Calculated properties

compound  symmetry  theory  result
copper germanate  P2_1/c  r2SCAN  shortest distance from O to its first shell of neighbours 1.790 Å; longest distance from O to its first shell of neighbours 2.099 Å
TaCo3B2  P6/mmm  PBEsol  volume 9.6 Å³ per atom